## Mg$_{3}$B$_{2}$S$_{6}$ [Pnnm]
HSE06@PBE results
calculated lowest direct bandgap: 3.062 eV